* BeCN2 [Pc], (101) surface: DFT-r2SCAN surface energy 1.00 J/m2